Formula & Space group & Method & N(E) within ~0.2 eV of EF [states/eV per atom] \\
\hline
Ca5Mg4Al & P4/mmm & GGA-PBEsol & 0.791 \\